Computed values

Heusler-type Mn3Si
functional: r2SCAN meta-GGA
net moment: 0.25 μB per atom

tetragonal ordered Hf0.875Ti0.125O2 [P-4m2]
functional: r2SCAN meta-GGA
energy above competing phases: 50 meV/atom